DFT results

compound	space group	theory	remark	formation energy per atom [eV/atom]
tetragonal NbS (niobium monosulfide)	P4/nmm	RPA@r2SCAN	-	-0.97
tetragonal SrPt$_{2}$SnGe	P4/nmm	HSE	doubtful: it includes the strain energy of another functional's geometry	-0.89
KRuO3	R-3	OFR2	doubtful: it includes the strain energy of another functional's geometry	-1.33
Ba4SnBr10	I4/m	GGA-PBEsol	-	-2.08
cubic TiFeRhGe	F$\bar{4}$3m	GGA-PBEsol	-	-0.61
CsRbCd2SbAs	Amm2	HSE	-	-0.47
tetragonal TaW$_{4}$Ru$_{4}$	I4/mmm	r²SCAN	-	0.10
rhombohedral NiAuSn$_{6}$	R$\bar{3}$	r²SCAN	-	0.02
monoclinic In$_{2}$BP$_{2}$As	Cm	PET-MAD-S 1.6 (machine-learned potential)	-	-0.14
orthorhombic Mg$_{3}$In$_{2}$Si$_{3}$	Immm	WC	doubtful: it includes the strain energy of another functional's geometry	0.04
tetragonal HfTiMoPd	P4mm	r²SCAN	-	-0.45
orthorhombic V$_{2}$Pd$_{3}$Pt$_{3}$	Pmmm	r²SCAN	-	-0.41
Cu6Ga2BiSb	P-6m2	BLYP	doubtful: it includes the strain energy of another functional's geometry	0.32
monoclinic MoW$_{3}$Te$_{8}$	Cc	rVV10	-	-0.05
V2Sn	Cmcm	r2SCAN+D3(BJ)-ATM	doubtful: the cells may differ in a second way, such as a distortion that only some of them made, so their differences needn't come from the stated change	-0.05
FeCo3Ni3	I4mm	LDA	-	0.00
cubic MnRhCoSi	F$\bar{4}$3m	r²SCAN	-	-0.61
monoclinic Ba$_{2}$LuInAu$_{2}$Te$_{6}$	C2/m	GGA-PBEsol	-	-0.93
trigonal AuIn$_{2}$SnBi	P3m1	GGA-PBEsol	-	-0.04
Sb₂AuTe₄	P3m1	r2SCAN+rVV10	-	0.08
orthorhombic Ti$_{6}$W$_{5}$Co	Immm	r²SCAN	-	0.05
cubic V$_{3}$Ag	Pm$\bar{3}$m	AM05	-	0.35
hexagonal CsTaI$_{3}$	P6$_{3}$/mmc	HSE	doubtful: it includes the strain energy of another functional's geometry	-0.76
trigonal SnPt$_{2}$S$_{2}$Se$_{4}$	P3m1	rev-vdW-DF2	-	-0.40
monoclinic TcOF$_{4}$	C2/c	r2SCAN+rVV10	doubtful: two programs disagree under rVV10	-2.09
L12 VPd$_{3}$	-	GGA-PBEsol	-	-0.25
tetragonal Sr$_{2}$PtAuAl$_{12}$	I4/mmm	PET-OMAD-S (machine-learned potential)	-	-0.37
rhombohedral BiWN$_{3}$	R3c	LDA	doubtful: it includes the strain energy of another functional's geometry	-0.20
tetragonal Ba$_{2}$BiH	P4/nmm	HSE	-	-0.97
orthorhombic TiRuAl	Amm2	r2SCAN+rVV10	doubtful: it includes the strain energy of another functional's geometry	-0.46
monoclinic CdSbSe$_{2}$I	C2/m	r²SCAN	-	-0.55
orthorhombic C$_{2}$H$_{6}$IAs	Pbca	optB88-vdW	-	-0.20